Simulation summary

Q: What does r2SCAN+rVV10 give for monoclinic RaBi<sub>2</sub>O<sub>4</sub> in C2/m?
A: The hole density of states mass is 3.4 m_e, the effective density of valence states at 300 K is 1.6e+20 per cm³ and the distance to the next valence band is 0.14 eV.